DFT results

With DD-PBE0 on r²SCAN+rVV10 geometries, we obtain for a (101) superlattice of rutile TiO2 and SnO2 (1 and 3 cation planes in turn, stress-free, space group Pc) (remark: not checked against measurements) a calculated band gap E_g of 3.7 eV.
Calculations on the sulfur–silicon complex (SN–SiB) in cubic BN (charge state 0) with r2SCAN meta-GGA (remark: such values missed their lab check) yield a N 1s XPS binding energy shift from the pristine host (initial-state approximation, one atom 1.8 Å away from the defect center) of -2.46 eV, an initial-state N 1s BE shift vs. the perfect crystal (avg. of 2 atoms, 2.0 Å from defect center) of -0.06 eV, an initial-state N 1s BE shift vs. the perfect crystal (avg. of 2 atoms, 2.9 Å from defect center) of 0.37 eV, an initial-state N 1s BE shift vs. the perfect crystal (avg. of 2 atoms, 3.5 Å from defect center) of -0.28 eV and a N 1s XPS binding energy shift from the pristine host (initial-state approximation, one atom 4.1 Å away from the defect center) of -0.36 eV.